Calculated properties

With r2SCAN meta-GGA, we obtain for a (30-1)-oriented surface of Cd2Si2AsP3 [#5] a specific surface energy of 0.77 J m-2. Calculations on a (110)-oriented surface of MgGa2SnN4 [#121] with r2SCAN meta-GGA yield a specific surface energy of 1.87 J m-2. Calculations on AgInSiSe4 [#82] with derived from DFT (r²SCAN) yield a r²SCAN bandgap before the G₀W₀ correction of 1.73 eV. With HSE06 hybrid DFT, we obtain for Ca4CdS5 [R3m] a computed Eg^dir of 3.02 eV, a crystal density of 2.40 g/cm³ and an energy relative to competing phases of 244 meV atom⁻¹. With r²SCAN with spin-orbit coupling, by independent particles and with the shift to HSE06's gap, at long wavelengths, we obtain for Ba4Bi2O [#139] (gap: HSE06, wavelength: 589, thickness: 500) a n(0) (IPA, with SOC) of 3.13 and a static-limit birefringence Δn(0) at the independent-particle level (SOC included) of 0.224. With r2SCAN meta-GGA, we obtain for the (111) surface of MgNi4As2 [P42/mnm] (no spin) a vacuum work function of 4.64 eV. With r2SCAN meta-GGA, we obtain for Nb2Se2S [#11] a bulk modulus K of 76 GPa. In experiments on AgGaTe2 (I-42d), the band gap is 1.31 eV (chalcopyrite, 300 K, direct). With HSE06 hybrid DFT, we obtain for chalcopyrite silver gallium telluride a computed Eg^dir of 1.18 eV. Calculations on Zr5In3Ga [#193] with r2SCAN meta-GGA yield a formation energy per atom of -0.48 eV atom⁻¹. With r2SCAN meta-GGA, we obtain for RbOH [P21/m] a V/N of 16.8 A^3/atom. With HSE06 hybrid DFT, we obtain for potassium bicarbonate [#14] a computed Eg^dir of 7.20 eV. With r2SCAN meta-GGA, we obtain for Mn3Cu [#63] a modulus of rigidity (G) of 52 GPa and a modulus of elasticity in tension of 132 GPa.